Computed values

r2SCAN meta-GGA gives an O atom (bonded to 2 In and 1 Ga; 3.42 Å from the defect) at an O vacancy holding two H (charge +2; as one H on metal and a hydroxyl; the missing O was bonded to 1 In and 2 Ga; nearest metals Ga at 1.9 Å, Ga at 2.1 Å, In at 2.3 Å, Zn at 2.9 Å and Zn at 3.1 Å) in amorphous InGaZnO4 (remark: such values missed their lab check; a learned potential made the glass; includes a lasting rearrangement of the glass) a ¹⁷O C_Q of 4.32 MHz and an asymmetry parameter η of the electric field gradient tensor of 0.61.
r2SCAN meta-GGA predicts that an O atom (bonded to 2 Ga and 1 Zn at 1.85 to 1.95 Å) in amorphous In-Ga-Zn oxide (In:Ga:Zn = 1:1:2) (defect-free, quenched sample 3) (remark: such values missed their lab check; a learned potential made the glass) has a ¹⁷O C_Q of 3.52 MHz and an asymmetry parameter η of the electric field gradient tensor of 0.78.